{"formula": "a free-standing (100) film of 6 cation layers cut from antipolar orthorhombic (Pbca) HfO2", "case": "indexed on a 10.0 × 5.2 × 5.0 Å cell, at +3% biaxial strain, bare", "xc": "r2SCAN+rVV10", "remark": "not checked against measurements; it may have no barrier to the lower form; only metastable", "layer-resolved ECoN averaged over both slab faces, cation layer 1 from the surface": 5.2, "layer-resolved ECoN averaged over both slab faces, cation layer 2 from the surface": 6.8, "layer-resolved ECoN averaged over both slab faces, cation layer 3 from the surface": 6.8}
{"formula": "freestanding (010)-oriented antipolar Pbca Hf0.5Zr0.5O2 thin film with a thickness of 6 cation layers", "case": "Miller indices referred to a 10.0 × 5.2 × 5.1 Å cell, alternating Hf and Zr planes, under +3% biaxial strain, clean surfaces", "xc": "r2SCAN+rVV10", "remark": "not checked against measurements; it may have no barrier to the lower form; only metastable", "ECoN in cation layer 1 (numbered from the side with the higher vacuum level)": 4.9, "ECoN in cation layer 2 (numbered from the side with the higher vacuum level)": 6.8, "ECoN in cation layer 3 (numbered from the side with the higher vacuum level)": 6.9, "ECoN in cation layer 4 (numbered from the side with the higher vacuum level)": 6.7, "ECoN in cation layer 5 (numbered from the side with the higher vacuum level)": 6.5, "ECoN in cation layer 6 (numbered from the side with the higher vacuum level)": 5.0}
{"formula": "free-standing rock-salt (Fm-3m) GaN(110) slab with 7 cation layers", "case": "nothing adsorbed on either face", "xc": "r2SCAN+rVV10", "remark": "not checked against measurements; it may have no barrier to the lower form; only metastable", "layer-resolved ECoN averaged over both slab faces, cation layer 1 from the surface": 3.9, "layer-resolved ECoN averaged over both slab faces, cation layer 2 from the surface": 5.6, "layer-resolved ECoN averaged over both slab faces, cation layer 3 from the surface": 6.0, "layer-resolved ECoN averaged over both slab faces, cation layer 4 from the surface": 6.0}
{"formula": "a free-standing (-101) film of 8 cation layers cut from monoclinic (P21/c) ZrO2", "case": "with 1 × (O replaced by 2 Cl) on each face per 35 Å² cell", "xc": "r2SCAN+rVV10", "remark": "not checked against measurements", "layer-resolved ECoN averaged over both slab faces, cation layer 1 from the surface": 5.8, "layer-resolved ECoN averaged over both slab faces, cation layer 2 from the surface": 6.7, "layer-resolved ECoN averaged over both slab faces, cation layer 3 from the surface": 6.7, "layer-resolved ECoN averaged over both slab faces, cation layer 4 from the surface": 6.7}
{"formula": "4-cation-layer free-standing (0001) slab of hexagonal wurtzite AlN (P63mc)", "case": "2×2 slab, positive and negative faces covered with OH⁻ and H⁺, respectively, at 3 per 33 Å² each", "xc": "r2SCAN+rVV10", "remark": "not checked against measurements", "effective coordination number in cation layer 1, counted from the positively polarized surface": 4.7, "effective coordination number in cation layer 2, counted from the positively polarized surface": 4.0, "effective coordination number in cation layer 3, counted from the positively polarized surface": 4.0, "effective coordination number in cation layer 4, counted from the positively polarized surface": 3.9}
{"formula": "free-standing rock-salt (Fm-3m) ZnO(100) slab with 5 cation layers", "case": "nothing adsorbed on either face", "xc": "r2SCAN+rVV10", "remark": "not checked against measurements", "layer-resolved ECoN averaged over both slab faces, cation layer 1 from the surface": 5.0, "layer-resolved ECoN averaged over both slab faces, cation layer 2 from the surface": 6.0, "layer-resolved ECoN averaged over both slab faces, cation layer 3 from the surface": 6.0}
{"formula": "a free-standing (100) film of 5 cation layers cut from rutile (P42/mnm) GeO2", "case": "bare", "xc": "r2SCAN+rVV10", "remark": "not checked against measurements", "layer-resolved ECoN averaged over both slab faces, cation layer 1 from the surface": 4.8, "layer-resolved ECoN averaged over both slab faces, cation layer 2 from the surface": 6.0, "layer-resolved ECoN averaged over both slab faces, cation layer 3 from the surface": 6.0}
{"formula": "free-standing rutile (P42/mnm) TiO2(101) slab with 6 cation layers", "case": "2×1 lateral supercell (A = 50 Å²), top and bottom surfaces each carrying 2 NH3", "xc": "r2SCAN+rVV10", "remark": "not checked against measurements", "layer-resolved ECoN averaged over both slab faces, cation layer 1 from the surface": 4.7, "layer-resolved ECoN averaged over both slab faces, cation layer 2 from the surface": 5.7, "layer-resolved ECoN averaged over both slab faces, cation layer 3 from the surface": 5.9}
{"formula": "a free-standing (100) film of 6 cation layers cut from β (C2/m) Ga2O3", "case": "indexed on a 12.2 × 3.0 × 5.8 Å cell, 2×1 cell, bare", "xc": "r2SCAN+rVV10", "remark": "not checked against measurements", "layer-resolved ECoN averaged over both slab faces, cation layer 1 from the surface": 4.5, "layer-resolved ECoN averaged over both slab faces, cation layer 2 from the surface": 4.9, "layer-resolved ECoN averaged over both slab faces, cation layer 3 from the surface": 4.9}
{"formula": "a free-standing (110) film of 6 cation layers cut from α-PbO2-type (Pbcn) SnO2", "case": "indexed on a 4.7 × 5.7 × 5.2 Å cell, bare", "xc": "r2SCAN+rVV10", "remark": "not checked against measurements", "layer-resolved ECoN averaged over both slab faces, cation layer 1 from the surface": 5.4, "layer-resolved ECoN averaged over both slab faces, cation layer 2 from the surface": 5.9, "layer-resolved ECoN averaged over both slab faces, cation layer 3 from the surface": 6.0}